At the HSE level, Rb2Pb(SeO3)2 (space group R-3m) shows a computed E_gap of 4.33 eV. According to r²SCAN, HfTiAu6 (space group Pmm2) has a total magnetic moment per atom of 0.05 μB per atom.